Computed values

Task: estimate the DFT-r2SCAN result for Pt2Ga (Pmma).
Answer: shear modulus μ 74.2 GPa, Young's modulus (Y) 199 GPa, Poisson's ratio (μ) 0.34, ρ_calc 17.1 g/cc, K 211 GPa and universal anisotropy 0.24

Q: What does r²SCAN+rVV10 give for Sr3Y3ScTe8 (R-3m)?
A: The shear modulus μ is 26.4 GPa, the Young's modulus (Y) is 66.1 GPa, the Poisson's ratio (μ) is 0.25, the ρ_calc is 5.24 g/cc, the K is 44.3 GPa and the universal anisotropy is 1.4.

Q: What does DFT-r2SCAN give for Ca2Rh3CuAs4 (P-4m2)?
A: The shear modulus μ is 24.1 GPa, the Young's modulus (Y) is 67.6 GPa, the Poisson's ratio (μ) is 0.40, the ρ_calc is 6.93 g/cc, the K is 113 GPa and the universal anisotropy is 0.44.

Q: What does DFT-r2SCAN give for CaIrGa6 (P4/mmm)?
A: The shear modulus μ is 31.9 GPa, the Young's modulus (Y) is 84.9 GPa, the Poisson's ratio (μ) is 0.33, the ρ_calc is 7.24 g/cc, the K is 82.4 GPa and the universal anisotropy is 0.20.

Q: What does r²SCAN+rVV10 give for Sr2AsH (P21/c)?
A: The shear modulus μ is 24.3 GPa, the Young's modulus (Y) is 60.0 GPa, the Poisson's ratio (μ) is 0.24, the ρ_calc is 4.05 g/cc, the K is 36.3 GPa and the universal anisotropy is 0.44.

Task: estimate the DFT-r2SCAN result for Mg3TaRh4 (Pmmm).
Answer: shear modulus μ 73.5 GPa, Young's modulus (Y) 189 GPa, Poisson's ratio (μ) 0.29, ρ_calc 9.14 g/cc, K 147 GPa and universal anisotropy 0.12

Q: What does DFT-r2SCAN give for CaLa2PdO6 (P21/c)?
A: The shear modulus μ is 60.6 GPa, the Young's modulus (Y) is 160 GPa, the Poisson's ratio (μ) is 0.32, the ρ_calc is 6.32 g/cc, the K is 146 GPa and the universal anisotropy is 0.56.

Task: estimate the DFT-r2SCAN result for Zr4Sb2AsP (P-3m1).
Answer: shear modulus μ 66.9 GPa, Young's modulus (Y) 168 GPa, Poisson's ratio (μ) 0.26, ρ_calc 6.79 g/cc, K 116 GPa and universal anisotropy 0.90

Q: What does DFT-r2SCAN give for SrCaPb (Pnma)?
A: The shear modulus μ is 20.4 GPa, the Young's modulus (Y) is 50.0 GPa, the Poisson's ratio (μ) is 0.22, the ρ_calc is 5.19 g/cc, the K is 29.9 GPa and the universal anisotropy is 0.22.

Task: estimate the DFT-r2SCAN result for CeMnGe (P4/nmm).
Answer: shear modulus μ 45.9 GPa, Young's modulus (Y) 111 GPa, Poisson's ratio (μ) 0.21, ρ_calc 6.77 g/cc, K 62.9 GPa and universal anisotropy 0.29

Task: estimate the r²SCAN+rVV10 result for monoclinic potassium hexachlorotellurate(IV).
Answer: shear modulus μ 5.6 GPa, Young's modulus (Y) 14.9 GPa, Poisson's ratio (μ) 0.33, ρ_calc 2.72 g/cc, K 14.0 GPa and universal anisotropy 1.4
When K2TeCl6 (phase not stated) is measured, the density is 2.645 g/cm³.

Task: estimate the r²SCAN+rVV10 result for Tl3AsS4 (Pnma).
Answer: shear modulus μ 6.5 GPa, Young's modulus (Y) 17.8 GPa, Poisson's ratio (μ) 0.37, ρ_calc 6.23 g/cc, K 22.6 GPa and universal anisotropy 3.2
As measured, it has a density of 6.2 g/cm³.

Q: What does DFT-r2SCAN give for Sc2MnGa8 (P4/mmm)?
A: The shear modulus μ is 47.9 GPa, the Young's modulus (Y) is 120 GPa, the Poisson's ratio (μ) is 0.26, the ρ_calc is 6.34 g/cc, the K is 82.4 GPa and the universal anisotropy is 0.13.

Q: What does DFT-r2SCAN give for BaGa4Sn12 (Im-3)?
A: The shear modulus μ is 11.6 GPa, the Young's modulus (Y) is 32.3 GPa, the Poisson's ratio (μ) is 0.39, the ρ_calc is 6.50 g/cc, the K is 49.1 GPa and the universal anisotropy is 2.0.

Task: estimate the r²SCAN+U+rVV10 result for WSe6ICl6 (P-1).
Answer: shear modulus μ 7.8 GPa, Young's modulus (Y) 20.3 GPa, Poisson's ratio (μ) 0.30, ρ_calc 4.26 g/cc, K 16.5 GPa and universal anisotropy 0.74

Q: What does DFT-r2SCAN give for Sr4Pd4O11 (P1)?
A: The shear modulus μ is 48.1 GPa, the Young's modulus (Y) is 129 GPa, the Poisson's ratio (μ) is 0.34, the ρ_calc is 6.38 g/cc, the K is 131 GPa and the universal anisotropy is 0.91.

Q: What does DFT-r2SCAN give for NbRu3Si2 (P4/mmm)?
A: The shear modulus μ is 101 GPa, the Young's modulus (Y) is 269 GPa, the Poisson's ratio (μ) is 0.33, the ρ_calc is 9.32 g/cc, the K is 269 GPa and the universal anisotropy is 0.27.

Task: estimate the r²SCAN+rVV10 result for C14H16CdN2O6S (C2/c).
Answer: shear modulus μ 10.2 GPa, Young's modulus (Y) 26.6 GPa, Poisson's ratio (μ) 0.31, ρ_calc 2.10 g/cc, K 20.6 GPa and universal anisotropy 3.8

Task: estimate the r²SCAN+rVV10 result for Ca2FeRuB2 (P-4m2).
Answer: shear modulus μ 36.1 GPa, Young's modulus (Y) 85.6 GPa, Poisson's ratio (μ) 0.19, ρ_calc 3.81 g/cc, K 43.3 GPa and universal anisotropy 1.6

Q: What does r²SCAN+U+rVV10 give for FrCoCl3 (P63/mmc)?
A: The shear modulus μ is 12.1 GPa, the Young's modulus (Y) is 30.7 GPa, the Poisson's ratio (μ) is 0.27, the ρ_calc is 4.72 g/cc, the K is 21.5 GPa and the universal anisotropy is 0.72.

Task: estimate the DFT-r2SCAN result for Pd5In6 (Immm).
Answer: shear modulus μ 37.3 GPa, Young's modulus (Y) 101 GPa, Poisson's ratio (μ) 0.35, ρ_calc 9.93 g/cc, K 116 GPa and universal anisotropy 0.94

Task: estimate the DFT-r2SCAN result for LaRh5As2 (Immm).
Answer: shear modulus μ 74.2 GPa, Young's modulus (Y) 195 GPa, Poisson's ratio (μ) 0.32, ρ_calc 9.97 g/cc, K 175 GPa and universal anisotropy 0.48

Q: What does DFT-r2SCAN give for AgPd(CO3)2 (P-1)?
A: The shear modulus μ is 26.7 GPa, the Young's modulus (Y) is 72.4 GPa, the Poisson's ratio (μ) is 0.36, the ρ_calc is 4.93 g/cc, the K is 74.5 GPa and the universal anisotropy is 1.7.

Task: estimate the r²SCAN+rVV10 result for InGaSeS (P3m1).
Answer: shear modulus μ 17.2 GPa, Young's modulus (Y) 43.3 GPa, Poisson's ratio (μ) 0.26, ρ_calc 4.84 g/cc, K 25.4 GPa and universal anisotropy 2.9